First-principles data

DD-r²SCAN gives the complex formed by a C interstitial and a Cl-for-C substitution in 4H-SiC (h configuration on the C sublattice, M(q = +1) = 0 μ_B, M(q = 0) = 1 μ_B, with the q = +1 state metastable) (remark: it has rearranged away from the named sites) a (0/+) defect level above the top of the valence band of 2.40 eV and a (0/+) defect level below the bottom of the conduction band of 1.11 eV.
r²SCAN-D4/SMD//B3LYP-D4 with no outer waters gives the aqueous conversion of [Cd(CH2N5)2(H2O)4] (distorted octahedral, singlet, ligand bound by 2 ring N) to [Cd(CH2N5)2(H2O)3] (trigonal bipyramidal, singlet, ligand bound by 2 ring N) (balanced by liquid water; ligand, in any protonation state: 5-aminotetrazolate) (remark: not checked against measurements) a change in standard Gibbs free energy at 25 °C of 6.4 kJ mol⁻¹.
r²SCAN predicts that a freestanding [2-1-10]-oriented nanowire, 1.08 nm in diameter, of tantalum nitride Ta2N [P-3m1] (21 atoms per unit cell, composition Ta14N7, T = 300 K, transport along the wire axis) (remark: not checked against measurements; magnetic here, unlike the bulk, perhaps spuriously) has a Sharvin conductance at a Fermi-level offset of -0.2 eV of 5.10 G₀, a Sharvin conductance at a Fermi-level offset of -0.1 eV of 4.41 G₀, a Sharvin conductance at a Fermi-level offset of +0.1 eV of 4.38 G₀ and a Sharvin conductance at a Fermi-level offset of +0.2 eV of 4.26 G₀.
optB88-vdW on rev-vdW-DF2 geometries predicts that an ordered monolayer of the carboxylic acid C5H10O2 (R-COOH → RCOO* + ½ H2, R = butyl) on clean Nb(110) (surface density 5.21 molecules per nm², 2 in each cell) (remark: not checked against measurements; noisy by about 0.05 eV) has a bare-substrate work function of 4.70 eV.
ωB97M-V//r²SCAN+rVV10 gives the reaction N-H* + Sb(NMe2)3 → N-Sb(NMe2)2* + HNMe2 (first ligand exchange) on β-Si3N4(0001) substrate with reactive-site densities of 6.0 NH2/nm² and 6.0 NH/nm² (slab model with a 1.50 nm² lateral cell) (remark: r2SCAN+rVV10 missed its lab check on barriers) an activation energy from the adsorbed state of 1.07 eV, a ΔE_TS with reactants at infinite separation as reference of 0.33 eV and a reverse barrier from the adsorbed products of 0.45 eV.
r²SCAN+rVV10 with HSE06 band edges + a hydrogenic model with r²SCAN's band mass gives an Ag interstitial in tellurantimony (Sb2Te3) (optimal growth conditions for doping, Ag at -0.01 eV on a chemical-potential scale where the pure element is 0) (remark: an unsure finite-size correction; a lower state may be missing; not checked against measurements) a formation energy in the 0 charge state with the Fermi level at the valence band maximum of 0.82 eV.
HSE06 on r²SCAN geometries predicts that an O atom (bonded to 3 In and 1 Zn; 3.30 Å from the defect) at an O vacancy holding one H (charge -1; as H on metal; the missing O was bonded to 3 In; nearest metals In at 1.8 Å, In at 2.1 Å, In at 2.7 Å, In at 3.5 Å and In at 3.6 Å) in indium zinc oxide (amorphous, 2 In per 1 Zn) (remark: such values missed their lab check; a learned potential made the glass; it may ionize in a larger cell; metals trap two of the electrons, and in HSE06 such forms are almost never as stable as charge +1) has a C_Q(¹⁷O) of 1.99 MHz.
r²SCAN gives a Zn atom (neighbours O at 1.90, 1.92 and 1.95 Å; H at 1.74 Å; nearest metal In at 2.84 Å; 1.74 Å from the defect) at interstitial H (charge -1; as H on metal; nearest metals Zn at 1.7 Å, In at 2.2 Å, In at 2.4 Å, Zn at 3.1 Å and In at 3.1 Å) in indium zinc oxide (amorphous, 5 In per 1 Zn) (remark: such values missed their lab check; a learned potential made the glass; usually not the lowest form at this charge; includes a lasting rearrangement of the glass; the sign means little, as η is near 1) a ⁶⁷Zn NMR quadrupolar coupling parameter C_Q of -19.7 MHz and an EFG asymmetry parameter η of 0.98.
r²SCAN predicts that Mo migration by the vacancy mechanism in ScAl [Pm-3m] (on Al's site, paired with a vacancy of Al) (remark: this method missed its lab check; the whole cell distorts, so it may depend on the cell's size; an upper bound) has an E_a for diffusion at constant c_v of 3.07 eV.
optB88-vdW//rev-vdW-DF2 predicts that bond cleavage in BH3* to yield BH2* and H* on Mo(321) with an acetylacetonate adlayer of 1.8 ligands nm⁻² (1.67 nm² cell, acac: acetylacetonate) (remark: the same calculation in rev-vdW-DF2 missed its lab check on clean surfaces' barriers; the layer has a lower arrangement that the search missed; the clean surface's cell may differ in width) has a ΔΔE_TS (covered − clean, each vs. gas phase) of -0.13 eV.
r²SCAN predicts that the titanium oxide TiO2 [P42/mnm] (rutile-type, [001] shear of (010) planes, otherwise stress-free) (remark: past the first instability in r2SCAN) has a smallest titanium–oxygen separation at maximum stress between atoms that were neighbours at zero strain of 1.84 Å and a largest separation of initially neighbouring titanium and oxygen atoms at the highest stress reached of 2.14 Å.
LAK on r²SCAN+rVV10 geometries gives silicon-doped 2H-WSe2 (P63/mmc) at a doping level of 6.7×10²⁰ atoms/cm³ (2.08% Se-site substitution) (layered bulk, periodic dopants (q = 0), undoped r2SCAN+rVV10 cell, w/o SOC) (remark: not checked against measurements; other states lie between the host-like edges) a computed ΔE_g on doping (host-like band edges) of 0.091 eV.